Computed values

hcp metallic lithium, neutral interstitial hydrogen (H_i), 48-atom cell, chemical potentials of the pure elements; SevenNet-l3i5 (machine-learned potential); defect formation enthalpy ΔHf: -0.73 eV
GeSi2 (space group Cm), neutral missing silicon atom (v_Si) (site 8 of 8), 36-atom supercell, Ge-rich conditions; MACE-MPA-0 (machine-learned potential); defect formation enthalpy ΔHf: 2.44 eV